Simulation summary

formula	symmetry	case	functional	remark	result
La3CoBi	R-3m	indium on the bismuth site, substituted fraction x = 1/7	DFT-HSE06	-	electronic DOS in a window of about ±0.4 eV centered on the Fermi energy 0.701 states/eV per atom
TcBr3	Pmmn	tungsten on the technetium site, dopant: W, 25%	DFT-HSE06	-	electronic DOS in a window of about ±0.4 eV centered on the Fermi energy 0.445 states/eV per atom
WTiMo2Se8	Imm2	neutral molybdenum-on-selenium antisite defect (site 1 of 4), simulation box of 24 atoms	GFN1-xTB (tight binding)	doubtful: the cells may differ in a second way, such as a distortion that only some of them made, so their differences needn't come from the stated change	electronic DOS in a window of about ±0.4 eV centered on the Fermi energy 0.536 states/eV per atom
LuFe4Al8	I4/mmm	neutral missing aluminum atom (14-fold site), simulation box of 26 atoms	HSEsol	-	electronic DOS in a window of about ±0.4 eV centered on the Fermi energy 0.335 states/eV per atom; spin polarization near the Fermi level -22.33 %; largest single-site spin moment (m_max) 2.659 μ_B